When an isolated pair of neutral Ca and Ag atoms (lowest electronic state found, head-on collision, by centre-of-mass energy) is calculated with scalar-relativistic PBE0 (remark: not checked against measurements), the apsis of the collision at 1000 eV is 0.592 angstrom and the apsis of the collision at 3000 eV is 0.4031 angstrom. When Rh (rhodium) is calculated with r2SCAN meta-GGA (remark: not checked against measurements), the λe-ph is 0.413, the transport e-ph coupling strength λtr is 0.442 and the logarithmic average phonon frequency ω_log is 21.2 meV. When it is measured, the electron–phonon coupling constant is 0.27 (empirical, from tunnelling, Tc and specific heat). We ran DD-PBE0 on HSE06 geometries on the vacancy-Se pair (V_Si–Se_Si) in Si (silicon) (charge +1, spin 1/2, about Cs symmetry, nucleus: Si with 4 Si at 2.34 to 2.38 Å, 5.92 Å from the atom with the most spin, mean of 2 alike) (remark: the isotropic part lacks core polarization) and found that its isotropic ²⁹Si hyperfine parameter A_iso is -16.6 MHz and its ²⁹Si anisotropic HFCC A_aniso (A∥ = A_iso + 2A_aniso) is -3.41 MHz. When Zn-site Ag in ZnO (zinc oxide) (net spin 1 μB at charge 0 and 0 μB at charge -1) is calculated with HSE06 hybrid DFT (remark: such barriers missed their lab check, and real ones can be far lower), the classical barrier for electron capture at charge state 0 (configuration-coordinate diagram) is 0.11 eV, the activation barrier for capture of an electron at charge 0, Marcus model is 0.15 eV and the Marcus barrier for hole capture in charge state -1 is 0.05 eV. When the reaction Nb(SH)2(g) + e⁻ → Nb(SH)(g) + SH⁺(g) + 2e⁻ is calculated with CCSD(T)//ωB97X-D3(BJ) (remark: not checked against measurements), the thermodynamic energy threshold E_thr at 0 K is 14.13 eV. We ran r2SCAN meta-GGA on an O atom (bonded to 2 In and 1 Ga; 3.31 Å from the defect) at interstitial H (charge -1; as H on metal; nearest metals In at 1.9 Å, In at 2.1 Å, In at 2.9 Å, In at 3.0 Å and Zn at 3.4 Å) in a-InGaZnO (In:Ga:Zn = 4:1:1) (remark: such values missed their lab check; a learned potential made the glass; usually not the lowest form at this charge) and found that its ¹⁷O quadrupolar coupling constant C_Q is 5.18 MHz and its asymmetry parameter of the nuclear quadrupole interaction is 0.35. When the gas-phase dissociative ionization e⁻ + InCl2(StBu) → InCl2 + StBu⁺ (rearranged) + 2 e⁻ is calculated with B2GP-PLYP-D3(BJ)//ωB97X-D3(BJ) (remark: not checked against measurements), the thermodynamic energy threshold E_thr at 0 K is 9.29 eV. When the isolated neutral Ga–Re diatomic system (lowest electronic state found, relative to the separate atoms) is calculated with scalar-relativistic PBE0 (remark: not checked against measurements), the interatomic potential at 0.8 Å is 458.0 eV and the interatomic potential at 0.9 Å is 276.6 eV. When CH2NCH* → CHNCH* + H* on Al/Co-terminated CoAl(110) is calculated with harmonic transition-state theory on r2SCAN+rVV10//rev-vdW-DF2 (remark: the same calculation in rev-vdW-DF2 missed its lab check on barriers; the slab's lower magnetic state isn't used), the log10 kf(200 °C) in s⁻¹ is 5.9, the log10 kf(300 °C) in s⁻¹ is 7.4, the log10 kf(400 °C) in s⁻¹ is 8.4 and the log10 of the reverse reaction rate per site in s⁻¹ at unit coverages and 300 °C is 6.4. When a vacancy of P beside a vacancy of P in the same plane in free-standing monolayer phosphorene is calculated with rev-vdW-DF2 (remark: depends on the cell's size; not checked against measurements), the formation energy when neutral (from black P) is 1.25 eV and the formation energy when neutral (with P from the monolayer itself) is 1.46 eV. When gaseous MoCl4(NMe2)⁻ (triplet, anion of: tetrachloro(dimethylamido)molybdenum) is calculated with ωB97X-D3(BJ), the widest Cl–Mo–N angle is 107 degrees. We ran r2SCAN ΔSCF on an In atom (with a share of the trapped electrons; neighbours O at 2.16, 2.19 and 2.19 Å; nearest metal In at 2.85 Å; 2.6 Å from the defect) at interstitial H (charge -1; as a hydroxyl; nearest metals Ga at 2.2 Å, In at 2.6 Å, In at 2.6 Å, Zn at 2.9 Å and In at 3.4 Å) in amorphous InGaZnO4 (cooled at 270 K/ps) (remark: not checked against measurements; a learned potential made the glass; it may ionize in a larger cell; metals trap two of the electrons, and in HSE06 such forms are almost never as stable as charge +1; without the cell's charged background, about 0.2 eV higher per unit of positive charge) and found that its ΔBE(In 3d) relative to the In mean in the defect-free film is 0.08 eV. When the reaction In* + F* + Sn(acac)2(g) → In(acac)* + SnF(acac)(g) at a top In atom (originally bonded to 6 F) on InF3(01-12) (1.17 nm² cell) is calculated with rev-vdW-DF2//r2SCAN+rVV10 (remark: not checked against measurements), the reaction energy ΔE for taking up the ligand is -0.58 eV. We ran scalar-relativistic r2SCAN on an isolated pair of neutral B and Cu atoms (lowest electronic state found, head-on collision, by centre-of-mass energy) (remark: not checked against measurements) and found that its apsis of the collision at 1 eV is 1.353 angstrom, its apsis of the collision at 3 eV is 1.271 angstrom, its apsis of the collision at 10 eV is 1.107 angstrom, its apsis of the collision at 30 eV is 0.905 angstrom, its apsis of the collision at 100 eV is 0.687 angstrom and its apsis of the collision at 300 eV is 0.508 angstrom. When the Cl-loss channel forming Al(OH)2⁻ in DEA to gaseous AlCl(OH)2 is calculated with r2SCAN-D4//ωB97X-D3(BJ) (remark: not checked against measurements), the thermodynamic energy threshold E_thr at 0 K is 3.78 eV. When the etch step (*O)2SiF2 + HCl(g) → (*O)SiClF2 + *OH (HCl breaking the Si-O back bond) on (0001)-oriented α-quartz (SiO2) with surface fluorine at an areal density of 9.7 atoms/nm² (1.44 nm² cell) is calculated with transition-state theory on r2SCAN+rVV10 (remark: this method missed its lab check on barriers), the log10 reaction rate (s⁻¹ per free site, from gas, 1 Torr, 25 °C) is -18.8, the log10 reaction rate (s⁻¹ per free site, from gas, 1 Torr, 250 °C) is -9.8, the log10 reaction rate (s⁻¹ per free site, from gas, 1 Torr, 600 °C) is -4.9, the log base 10 of the per-second reaction rate constant of the adsorbed species at 25 °C is -13.2 and the log base 10 of the per-second reaction rate constant of the adsorbed species at 250 °C is -2.9. We ran r2SCAN+rVV10 on bare GaAs(110) following chlorine adsorption, 8.9 × 10¹⁴ cm⁻² Cl added (1.35 nm² cell) (remark: a rebuilt layer, which a real surface needn't reach; this method missed its lab check on level shifts) and found that its E_HOMO of the slab (vs. vacuum level) is -6.17 eV and its vacuum-aligned CBM energy of the slab is -4.82 eV. When N(CH3)2 transfer from adsorbed Al(N(CH3)2)F to the Al/Ni-terminated NiAl(110) surface leaving adsorbed AlF is calculated with optB88-vdW//rev-vdW-DF2 (remark: this method puts whole depositions too far uphill), the energy of reaction with all species adsorbed separately is 0.88 eV. We ran ωB97M-V//ωB97X-D3(BJ) on the reactant complex of the gas-phase protolysis Nb((CH3)3CN)(N(CH3)2)3 + HCOOH → Nb((CH3)3CN)(N(CH3)2)2(HCOO) + HN(CH3)2 (singlet) (remark: not checked against measurements) and found that its ΔH_298 with respect to the isolated reactants is -46.2 kJ/mol. When dicarbonyl(methylcyclopentadienyl)(nitrosyl)molybdenum adsorbed on a full inhibitor layer of acetylacetone (enol) (bound by Hacac + OH* → C5H7O2* + H2O; 3.6 per nm²) on OH-terminated amorphous Al2O3 (7.2 OH nm⁻²) (1.11 nm² cell) is calculated with r2SCAN+rVV10 (remark: one patch of a glass that a learned potential made; the slab has a lower form), the minimum C(molecule)–H(inhibitor) distance is 2.68 angstrom, the height of the precursor Mo atom above the topmost heavy atom of the undisturbed layer is 2.4 angstrom and the sum of the Bader net atomic charges over the adsorbed molecule is -0.01 e. When hexafluorobutadiene adsorbed on bare monoclinic HfO2(-111) (coverage 0.76 per nm², intact) is calculated with HSE06-D3//r2SCAN+rVV10 (remark: not checked against measurements; at best metastable, as a reacted form is lower in r2SCAN+rVV10), the E_slab+ads − E_slab − E_ads,free is -1.85 eV. When the gas-phase ion-pair formation e⁻ + InCl2(SMe) → InCl2⁻ + SMe⁺ + e⁻ is calculated with B2GP-PLYP-D3(BJ)//ωB97X-D3(BJ) (remark: not checked against measurements), the thermodynamic energy threshold E_thr at 0 K is 8.57 eV. We ran r2SCAN on HSE06 geometries on Ti on Si's site next to a vacancy of N in β-Si3N4 (P63/m) (charge -2, spin 1/2, on the N site with 3 Si at a mean 1.74 Å, about Cs symmetry, nucleus: Si with 4 N at 1.67 to 1.75 Å, 3.02 Å from the atom with the most spin) and found that its net spin within the atom's Voronoi cell is 0.029 electrons. When the gas-phase dissociative electron attachment e⁻ + ZrF2(NMe2)2 → ZrF(NMe2)2⁻ + F is calculated with PBE0-D3(BJ)//ωB97X-D3(BJ) (remark: not checked against measurements), the thermodynamic energy threshold E_thr at 0 K is 6.32 eV. We ran transition-state theory on r2SCAN+rVV10 on the reaction O-H* + MoCl5 → O-MoCl4* + HCl at a full inhibitor layer of acetic acid (bound by AcOH + OH* → C2H3O2* + H2O; 4.1 per nm²), less one molecule per cell, on OH-terminated amorphous TiO2 (4.1 OH nm⁻²) (1.46 nm² cell, gas at 10 Pa) (remark: not checked against measurements; from a constrained structure, not a true saddle; one patch of a glass that a learned potential made; with estimated vibrations) and found that its log10 of net reaction events per site per second at 250 °C, disregarding competing reactions is 4.1, its log10 of net reaction events per site per second at 400 °C, disregarding competing reactions is 4.1 and its log10 of net reaction events per site per second at 550 °C, disregarding competing reactions is 3.8. We ran RPBE + defect scattering theory on Si vacancy in Rh2Si (Pnma) (remark: not checked against measurements) and found that its average residual resistivity per at.% over crystal directions, dilute limit is 28.0 μΩ cm per at.%. We ran r2SCAN+rVV10 on Pca2₁ HfO2 with 3.12% Y on cation sites and 1.56% F on anion sites (stress-free, one quasi-random Hf31YO63F cell, uniform polarization reversal with oxygen crossing the cation planes, through Pbcm) and found that its VTS per cation is 32.51 Å^3 and its calculated band-gap energy (at the transition state) is 4.88 eV. When an O atom (bonded to 4 In; 2.87 Å from the defect) at an O vacancy holding one H (charge +1; as H on metal; the missing O was bonded to 4 In; nearest metals In at 2.1 Å, In at 2.1 Å, In at 2.4 Å, In at 2.5 Å and In at 3.6 Å) in amorphous In-Zn oxide (In:Zn = 1:1) is calculated with r2SCAN meta-GGA (remark: not checked against measurements; a learned potential made the glass; without the cell's charged background, about 0.2 eV higher per unit of positive charge; with the core hole its sign may differ), the initial-state O 1s binding energy relative to the average for oxygen in the defect-free film is -0.08 eV and the initial-state O 1s core-level binding energy shift relative to the same atom in the defect-free structure is 0.17 eV. When an O atom (bonded to 1 In and 3 Zn; 2.93 Å from the defect) at an O vacancy holding two H (charge +2; as one H on metal and a hydroxyl; the missing O was bonded to 3 In and 1 Zn; nearest metals Zn at 2.1 Å, In at 2.1 Å, In at 2.2 Å, In at 2.7 Å and Zn at 2.8 Å) in amorphous In-Zn mixed oxide with a molar In-to-Zn ratio of 1:3 is calculated with r2SCAN meta-GGA (remark: such values missed their lab check; a learned potential made the glass), the ¹⁷O quadrupolar coupling constant C_Q is 3.19 MHz and the asymmetry parameter of the nuclear quadrupole interaction is 0.58. When aqueous [Ti(NH3)(OH)4] (trigonal bipyramidal, singlet) is calculated with ωB97M-V/SMD//B3LYP-D4 with no outer waters, the Ti–NH3 Wiberg bond index is 0.30, the lowest Wiberg index between titanium and a hydroxo ligand is 0.83 and the largest Wiberg index between titanium and any coordinated OH⁻ is 0.94. When a surface Co atom (bonded to 7 Si, and to Cl of the adsorbate; 0.5 Å below the adsorbate-free surface's top heavy atom; one of 2 alike) beside reacted SiCl4 (split into Cl2Si (on Co) and 2 × Cl (on Co and Si)) on CoSi2(111) without adsorbates, its outer trilayer consisting of one Co plane between two Si planes (coverage 0.91 per nm²) is calculated with r2SCAN ΔSCF on r2SCAN+rVV10 geometries (remark: its lab check passed, but had no case like this; its calibration, in a metal, may not carry over; other products may be lower), the binding energy Eb of the cobalt 2p3/2 level with respect to the Fermi energy after calibration to one experimental line is 778.30 eV. When the gas-phase dissociation SiH2Et⁺ → SiH2 + C2H5⁺ is calculated with ωB97M-V//ωB97X-D3(BJ) (remark: not checked against measurements), the 0 K dissociation energy is 3.54 eV.